Calculated properties

Cl as an interstitial at the interface of HfSi2(010) on Si(001), 1.69×10¹⁴ per cm² by r²SCAN (remark: another sort of site lies lower; a lone dopant may differ; an idealized interface; this method failed its lab check) → electron SBH 0.27 eV, hole barrier height 0.51 eV